Calculated properties

[ωB97X-D3(BJ)] the transition state of the gas-phase ligand exchange TaI5 + BCl3 → TaClI4 + BCl2I, singlet path, step 1 of 2: length of the Ta–I bond that is cleaved in the reaction = 2.74 Å, Ta–I Mayer BO (bond cleaved in the reaction) = 0.95, length of the B–Cl bond that is cleaved in the reaction = 1.83 Å, B–Cl Mayer BO (bond cleaved in the reaction) = 1.01, d(Ta–Cl) for the bond formed by the reaction = 2.75 Å, tantalum-chlorine bond order from Mayer analysis for the bond that the reaction forms = 0.37